First-principles data

We ran CHGNet 0.3.0+D3(BJ) (machine-learned potential) on AgMgP (Pnma) (+3% biaxial strain parallel to (001), zero out-of-plane strain) and found that its strain energy is 11.95 meV per atom and its average in-plane stress (tensile positive) is 3.929 GPa.

We ran PET-MAD-S 1.6 (machine-learned potential) on HfS (P63mc) and found that its formation energy is -1.13 eV per atom.

We ran DFT-PBEsol on SnSiO4 (R-3m) (remark: doubtful) and found that its hole effective mass m_h* harmonically averaged over directions is 3.620 m0.

When LaC6 (P63/mmc) is calculated with MACE-MPA-0 (machine-learned potential), the arithmetic mean of the Voigt and Reuss shear moduli is 72.51 GPa, the isotropic Young's modulus in the Voigt–Reuss–Hill (VRH) scheme is 194.7 GPa, the C11 is 530.4 GPa, the C12 is 41.90 GPa, the C13 is 71.00 GPa and the C33 is 433.7 GPa.